First-principles data

formula, case, method, remark, net s spin on the atom (in its PAW sphere) [electrons], net p spin on the atom (in its PAW sphere) [electrons], net d spin on the atom (in its PAW sphere) [electrons]
low-density amorphous InGaZnO4 (5.53 g/cm³), "Zn atom (neighbours O at 1.86, 1.90, 2.17 and 2.21 Å; nearest metal Zn at 2.75 Å; 2.64 Å from the defect) at an O vacancy holding one H (charge 0; as H on metal; the missing O was bonded to 1 In, 2 Ga and 1 Zn; nearest metals Ga at 1.8 Å, In at 2.5 Å, Ga at 2.6 Å, Zn at 2.6 Å and Zn at 3.3 Å)", HSE06 on r2SCAN geometries, a learned potential made the glass; it may ionize in a larger cell; this form is never the stable one in HSE06, 0.004, 0.017, 0.026